DFT results

crystal & space group & method & compression modulus [GPa] \\
\hline
NbRuMo2 & F-43m & PBEsol & 267 \\
Nb3TiCN2 & Immm & MACE-MPA-0 (machine-learned potential) & 276 \\